compound, case, method, remark, "mean O 1s ΔBE (initial state, same atoms, defective minus defect-free) [eV]"
melt-quenched amorphous InGaZnO4 (quench rate 3 K/ps), "11 non-hydroxyl O atoms (those within 4 Å of the defect) at interstitial H (charge -1; as a hydroxyl; nearest metals Ga at 2.4 Å, In at 2.6 Å, Ga at 2.7 Å, Ga at 2.9 Å and Zn at 3.1 Å)", r2SCAN, "not checked against measurements; a learned potential made the glass; metals trap two of the electrons, and in HSE06 such forms are almost never as stable as charge +1; without the cell's charged background, about 0.2 eV higher per unit of positive charge", -0.32